First-principles data

* PbSi4C5 [I-4]: DFT-LDA formation energy from the elements 0.12 eV per atom
* Hf3ZrCN3 [I4mm]: DFT (PBEsol) formation energy from the elements -1.95 eV per atom
* LaYAl2O6 [R32], (0001) in-plane biaxial strain of +2.4%: DFT (PBEsol) effective mass of electrons 1.57 m0
* WC-type MoP: PET-OMat-S (machine-learned potential) Voigt–Reuss–Hill shear modulus 141.5 GPa, aggregate Young's modulus Y (VRH) 346.4 GPa, single-crystal elastic constant C11 326.6 GPa, single-crystal elastic constant C12 97.09 GPa, single-crystal elastic constant C13 145.3 GPa, single-crystal elastic constant C33 516.9 GPa
* InGaN2 [Pmn2_1], ε_[010] = +2%, uniaxial: GFN1-xTB (tight binding) volume per atom 15.0 Å³/atom
* PdFe [Pm-3m]: DFT (PBEsol) (remark: not the ground state; without LO-TO splitting) highest phonon wavenumber at q = 0 (without LO–TO splitting) 180 cm⁻¹
* TiMoN2 [P6_3/mmc], (0001) plane strained biaxially by +2%, remaining dimensions unchanged: DFT (PBEsol) density of electronic states g(E) within roughly 0.2 eV on either side of the Fermi level 0.451 states/eV per atom
* MoB4 [Pnnm], keeping the CrB4 lattice: r2SCAN+rVV10 density of electronic states g(E) within roughly 0.4 eV on either side of the Fermi level 0.067 states/eV per atom
* In6AlBN8 [P-42m]: GFN1-xTB (tight binding) volume per atom 14.9 Å³/atom
* CdHgS2 [R3m], keeping the MgHgS2 lattice: GLLB-SC effective mass of electrons 0.09 m0
* InGa3TeSe3 [P3m1], ε_[11-20] = +1%, uniaxial: PET-OMat-S+D3(BJ) (machine-learned potential) volume per atom 27.1 Å³/atom
* In2AlSbAs2 [P3m1], (0001) in-plane biaxial strain of +1.6%: revPBE E_strain 4.599 meV/atom, mean biaxial stress (tension positive) 1.447 GPa